First-principles data

Calculations on a hydrogen substitutional on phosphorus in zincblende boron monophosphide (space group F-43m, No. 216) (charge -1, 1 unpaired electron, H relaxed off the site, no free-carrier scattering) with r²SCAN + T-matrix and Boltzmann transport (remark: this method missed its lab check on dopants that give free carriers; leaves out scattering by the defect's spin or reorientation) yield a defect concentration for a 10% reduction in lattice thermal conductivity at 300 K of 3e+18 per cm³ and a defect concentration for a 50% reduction in lattice thermal conductivity at 300 K of 4e+19 per cm³.
Calculations on a gold substitutional on carbon in 3C-carborundum (charge +1, no free-carrier scattering) with r²SCAN + T-matrix and Boltzmann transport (remark: this method missed its lab check on dopants that give free carriers; the defect's scattering is probably a little low; rough, as its electronic state depends on the k-points) yield a defect concentration for a 10% reduction in lattice thermal conductivity at 300 K of 2e+18 per cm³ and a defect concentration for a 50% reduction in lattice thermal conductivity at 300 K of 3e+19 per cm³.